cubic Zn2AgHf (Fm-3m); N12; cell volume per atom 16.3 A^3/atom